Calculated properties

Calculations on an ordered monolayer of the carboxylic acid C12H24O3 (R-COOH → RCOO* + ½ H2, R = 11-hydroxyundecyl) on bare Al(111) substrate with BEEF-vdW on rev-vdW-DF2 geometries (remark: this kind of calculation missed its lab check) yield a molecular areal density of lowest energy per molecule (candidates 3.63, 4.15 and 4.84) of 3.63 molecules/nm².
With r2SCAN+rVV10 on rev-vdW-DF2 geometries, we obtain for an ordered monolayer of the sulfonic acid C8H18O3S (R-SO3H → RSO3* + H*, R = octyl, H* on a surface anion) on clean RuO₂(110) surface (remark: this kind of calculation missed its lab check; r2SCAN+rVV10's magnetism here may be an artefact; at one density or more, not every molecule is bonded to the surface; at one density or more, protons moved, so the layer isn't quite the equation's product; at one density or more, without spin, though the layer may be magnetic) a molecular areal density of lowest energy per molecule (candidates 2.55, 3.4 and 5.1) of 2.55 molecules/nm².
With optB88-vdW on rev-vdW-DF2 geometries, we obtain for an ordered monolayer of the thiol C11H22S (R-SH → RS* + H*, R = undec-10-enyl, H* on a surface anion) on clean GaN(101̄0) surface (remark: this kind of calculation missed its lab check) a molecular areal density of lowest energy per molecule (candidates 2.43, 3.04 and 4.06) of 3.04 molecules/nm².
With rev-vdW-DF2, we obtain for an ordered monolayer of the alkene C14H28 (C-H* + R-CH=CH2 → C-CH2CH2R*, R = dodecyl) on H-passivated diamond(111) surface, with every outermost C atom capped by one H (remark: this kind of calculation missed its lab check) a molecular areal density of lowest energy per molecule (candidates 3.65, 4.56 and 5.21) of 4.56 molecules/nm².
With rev-vdW-DF2, we obtain for an ordered monolayer of the phosphonic acid C11H23O3P (R-PO(OH)2 → RPO3H* + H*, R = undec-10-enyl, H* on a surface anion) on bare AlN(10-10) (remark: this kind of calculation missed its lab check; at one density or more, protons moved, so the layer isn't quite the equation's product; at one density or more, the molecules pull a cation off the surface, and may etch it) a molecular areal density of lowest energy per molecule (candidates 2.59, 3.24 and 4.32) of 3.24 molecules/nm².
With BEEF-vdW on rev-vdW-DF2 geometries, we obtain for an ordered monolayer of the thiol C11H22S (R-SH → RS* + ½ H2, R = undec-10-enyl) on bare Cu(100) substrate (remark: this kind of calculation missed its lab check; without the metal adatoms that real thiolates bind) a molecular areal density of lowest energy per molecule (candidates 3.94, 4.51 and 5.26) of 4.51 molecules/nm².
Calculations on an ordered monolayer of the carboxylic acid C11H5F17O2 (R-COOH → RCOO* + ½ H2, R = 1H,1H,2H,2H-perfluorodecyl) on bare Ti(0001) substrate with BEEF-vdW on rev-vdW-DF2 geometries (remark: this kind of calculation missed its lab check; r2SCAN+rVV10's magnetism here may be an artefact; at one density or more, a carboxylate has bent over, and binds through its carbon too; at one density or more, without spin, though the layer may be magnetic) yield a molecular areal density of lowest energy per molecule (candidates 2.25, 2.69 and 3.37) of 3.37 molecules/nm².
With optB88-vdW on rev-vdW-DF2 geometries, we obtain for an ordered monolayer of the phosphonic acid C11H26NO3P (R-PO(OH)2 → RPO3H* + ½ H2, R = 11-aminoundecyl) on bare Rh(111) substrate (remark: this kind of calculation missed its lab check) a molecular areal density of lowest energy per molecule (candidates 3.22, 4.02 and 4.6) of 4.02 molecules/nm².
With rev-vdW-DF2, we obtain for an ordered monolayer of the thiol C10H5F17S (R-SH → RS* + H*, R = 1H,1H,2H,2H-perfluorodecyl, H* on a surface anion) on adsorbate-free monoclinic ZrO₂(001) surface (remark: this kind of calculation missed its lab check; at one density or more, includes a rearrangement of the surface) a molecular areal density of lowest energy per molecule (candidates 1.86, 2.48 and 3.73) of 1.86 molecules/nm².
Calculations on an ordered monolayer of the thiol C6H5F9S (R-SH → RS* + ½ H2, R = 1H,1H,2H,2H-perfluorohexyl) on bare Ta(110) substrate with BEEF-vdW on rev-vdW-DF2 geometries (remark: this kind of calculation missed its lab check) yield a molecular areal density of lowest energy per molecule (candidates 2.61, 3.26 and 3.72) of 3.26 molecules/nm².
With r2SCAN+rVV10 on rev-vdW-DF2 geometries, we obtain for an ordered monolayer of the carboxylic acid C7H5F9O2 (R-COOH → RCOO* + ½ H2, R = 1H,1H,2H,2H-perfluorohexyl) on bare Mo(110) substrate (remark: this kind of calculation missed its lab check; at one density or more, a carboxylate has bent over, and binds through its carbon too) a molecular areal density of lowest energy per molecule (candidates 2.38, 2.86 and 3.58) of 3.58 molecules/nm².
Calculations on an ordered monolayer of the phosphonic acid C12H27O3P (R-PO(OH)2 → RPO3H* + H*, R = dodecyl, H* on a surface anion) on bare tetragonal SrTiO3(001), TiO2-ended with BEEF-vdW on rev-vdW-DF2 geometries (remark: this kind of calculation missed its lab check; at one density or more, a proton has passed between the heads, so the equation gives their average form) yield a molecular areal density of lowest energy per molecule (candidates 2.2, 3.3 and 4.95) of 3.30 molecules/nm².
Calculations on an ordered monolayer of the aminosilane C14H16F17NSi (O-H* + R-SiMe2(NMe2) → O-SiMe2R* + HNMe2, R = 1H,1H,2H,2H-perfluorodecyl) on hydroxylated rutile SnO2(110), with 4.7 terminal OH and 4.7 bridging OH per nm² with r2SCAN+rVV10 on rev-vdW-DF2 geometries (remark: this kind of calculation missed its lab check; sensitive to the slab's thickness) yield a coverage Γ with the lowest energy per adsorbed molecule (2.33 or 3.11) of 2.33 molecules/nm².
Calculations on an ordered monolayer of the aminosilane C6H17NSi (O-H* + R-SiMe2(NMe2) → O-SiMe2R* + HNMe2, R = ethyl) on 4H-SiC(0001), with one OH on each top Si atom with r2SCAN+rVV10 on rev-vdW-DF2 geometries (remark: this kind of calculation missed its lab check; on the hexagonally stacked one of this polytype's two terraces) yield a molecular areal density of lowest energy per molecule (candidates 2.04, 2.44 and 3.05) of 2.04 molecules/nm².
Calculations on an ordered monolayer of the alcohol C8H18O (R-OH → RO* + ½ H2, R = octyl) on bare Pt(111) with BEEF-vdW on rev-vdW-DF2 geometries (remark: this kind of calculation missed its lab check) yield a molecular areal density of lowest energy per molecule (candidates 3.75, 4.28 and 5) of 3.75 molecules/nm².
With r2SCAN+rVV10 on rev-vdW-DF2 geometries, we obtain for an ordered monolayer of the phosphonic acid C11H25O4P (R-PO(OH)2 → RPO3H* + H*, R = 11-hydroxyundecyl, H* on a surface anion) on bare rutile TiO2(110) (remark: this kind of calculation missed its lab check; sensitive to the slab's thickness; at one density or more, not every molecule is bonded to the surface; at one density or more, protons moved, so the layer isn't quite the equation's product) a molecular areal density of lowest energy per molecule (candidates 2.61, 3.49 and 5.23) of 2.61 molecules/nm².
With r2SCAN+rVV10 on rev-vdW-DF2 geometries, we obtain for an ordered monolayer of the carboxylic acid C12H22O2 (R-COOH → RCOO* + ½ H2, R = undec-10-enyl) on bare Au(111) (remark: this kind of calculation missed its lab check; without the herringbone reconstruction) a molecular areal density of lowest energy per molecule (candidates 3.92, 4.58 and 5.49) of 5.49 molecules/nm².
With r2SCAN+rVV10 on rev-vdW-DF2 geometries, we obtain for an ordered monolayer of the thiol C18H38S (R-SH → RS* + H*, R = octadecyl, H* on a surface anion) on alpha-phase Al₂O₃ with a clean exposed (11̄02) plane (remark: this kind of calculation missed its lab check) a coverage Γ with the lowest energy per adsorbed molecule (2.74 or 4.11) of 4.11 molecules/nm².
Calculations on an ordered monolayer of the amine C8H19N (R-NH2 → RNH2*, R = octyl) on clean ZrN(100) surface with r2SCAN+rVV10 on rev-vdW-DF2 geometries (remark: this kind of calculation missed its lab check) yield a molecular areal density of lowest energy per molecule (candidates 3.18, 3.82 and 4.77) of 3.18 molecules/nm².
Calculations on an ordered monolayer of the thiol C11H24OS (R-SH → RS* + ½ H2, R = 11-hydroxyundecyl) on clean NiAl(110) surface with optB88-vdW on rev-vdW-DF2 geometries (remark: this kind of calculation missed its lab check) yield a coverage Γ with the lowest energy per adsorbed molecule (3.46 or 4.33) of 4.33 molecules/nm².
Calculations on an ordered monolayer of the carboxylic acid C19H38O2 (R-COOH → RCOO* + ½ H2, R = octadecyl) on bare Co(0001) substrate with BEEF-vdW on rev-vdW-DF2 geometries (remark: this kind of calculation missed its lab check) yield a molecular areal density of lowest energy per molecule (candidates 3.81, 4.76 and 5.44) of 3.81 molecules/nm².
With optB88-vdW on rev-vdW-DF2 geometries, we obtain for an ordered monolayer of the amine C10H6F17N (R-NH2 → RNH2*, R = 1H,1H,2H,2H-perfluorodecyl) on bare Ir(111) substrate (remark: this kind of calculation missed its lab check) a molecular areal density of lowest energy per molecule (candidates 2.24, 2.62 and 3.14) of 2.62 molecules/nm².
With rev-vdW-DF2, we obtain for an ordered monolayer of the carboxylic acid C7HF5O2 (R-COOH → RCOO* + ½ H2, R = pentafluorophenyl) on bare W(110) substrate (remark: this kind of calculation missed its lab check; at one density or more, a carboxylate has bent over, and binds through its carbon too) a molecular areal density of lowest energy per molecule (candidates 2.83, 3.54 and 4.04) of 4.04 molecules/nm².
With optB88-vdW on rev-vdW-DF2 geometries, we obtain for an ordered monolayer of the phosphonic acid C12H27O3P (R-PO(OH)2 → RPO3H* + ½ H2, R = dodecyl) on bare WC(0001), ending in W (remark: this kind of calculation missed its lab check) a molecular areal density of lowest energy per molecule (candidates 3.42, 3.9 and 4.55) of 4.55 molecules/nm².
Calculations on an ordered monolayer of the thiol C12H23F3S (R-SH → RS* + H*, R = 12,12,12-trifluorododecyl, H* on a surface anion) on bare wurtzite ZnO(10-10) with BEEF-vdW on rev-vdW-DF2 geometries (remark: this kind of calculation missed its lab check) yield a molecular areal density of lowest energy per molecule (candidates 2.39, 2.98 and 3.98) of 2.39 molecules/nm².
Calculations on an ordered monolayer of the phosphonic acid C12H27O3P (R-PO(OH)2 → RPO3H* + H*, R = dodecyl, H* on a surface anion) on uncoated rutile-phase GeO₂(110) with BEEF-vdW on rev-vdW-DF2 geometries (remark: this kind of calculation missed its lab check; sensitive to the slab's thickness; at one density or more, not every molecule is bonded to the surface; at one density or more, a proton has passed between the heads, so the equation gives their average form) yield a molecular areal density of lowest energy per molecule (candidates 2.8, 3.74 and 4.2) of 2.80 molecules/nm².
Calculations on an ordered monolayer of the carboxylic acid C11H5F17O2 (R-COOH → RCOO* + H*, R = 1H,1H,2H,2H-perfluorodecyl, H* on a surface anion) on unpassivated (0001) face of hexagonal La₂O₃ with rev-vdW-DF2 (remark: this kind of calculation missed its lab check; at one density or more, includes a rearrangement of the surface) yield a molecular areal density of lowest energy per molecule (candidates 2.49, 2.99 and 3.74) of 3.74 molecules/nm².
With optB88-vdW on rev-vdW-DF2 geometries, we obtain for an ordered monolayer of the thiol C11H25NS (R-SH → RS* + ½ H2, R = 11-aminoundecyl) on clean TiN(100) surface (remark: this kind of calculation missed its lab check) a molecular areal density of lowest energy per molecule (candidates 3.2, 3.74 and 4.48) of 4.48 molecules/nm².
Calculations on an ordered monolayer of the thiol C10H5F17S (R-SH → RS* + ½ H2, R = 1H,1H,2H,2H-perfluorodecyl) on bare Ni(111) substrate with rev-vdW-DF2 (remark: this kind of calculation missed its lab check) yield a molecular areal density of lowest energy per molecule (candidates 2.4, 2.75 and 3.21) of 3.21 molecules/nm².
With BEEF-vdW on rev-vdW-DF2 geometries, we obtain for an ordered monolayer of the thiol C8H18S (R-SH → RS* + ½ H2, R = octyl) on bare Nb(110) (remark: this kind of calculation missed its lab check) a molecular areal density of lowest energy per molecule (candidates 3.72, 4.34 and 5.21) of 3.72 molecules/nm².
Calculations on an ordered monolayer of the carboxylic acid C12H25NO2 (R-COOH → RCOO* + H*, R = 11-aminoundecyl, H* on a surface anion) on bare Cu2O(111) with BEEF-vdW on rev-vdW-DF2 geometries (remark: this kind of calculation missed its lab check; a non-stoichiometric surface may be more stable; at one density or more, not every molecule is bonded to the surface; at one density or more, protons moved, so the layer isn't quite the equation's product; at one density or more, includes a rearrangement of the surface) yield a coverage Γ with the lowest energy per adsorbed molecule (3.23 or 4.84) of 3.23 molecules/nm².
Calculations on an ordered monolayer of the alkyne C20H38 (R-C≡CH → RCC* + ½ H2, R = octadecyl) on bare Ag(111) with r2SCAN+rVV10 on rev-vdW-DF2 geometries (remark: this kind of calculation missed its lab check) yield a molecular areal density of lowest energy per molecule (candidates 3.97, 4.63 and 5.56) of 4.63 molecules/nm².